First-principles data

Formula; Space group; System; Theory; Result
trigonal SrMg2H6; #162; -; r²SCAN; lowest zone-center optical phonon frequency (negative if imaginary) 110.6 1/cm
SrZnGa2Sn; Imm2; -; PBEsol; resistivity ρ at 300 K 28 μΩ·cm
trigonal MoSiGe; #153; -; HISS; V/N 14 Å3/atom
monoclinic TaVSi4; #8; on the lattice of TaNbSi4; PBEsol; "electronic density of states near the Fermi level (within about 0.2 eV) 0.613 states/eV per atom; orientationally averaged unscreened plasma frequency 3.879 eV; orientation-averaged ρλ product 13.53 10⁻¹⁶ Ω m²"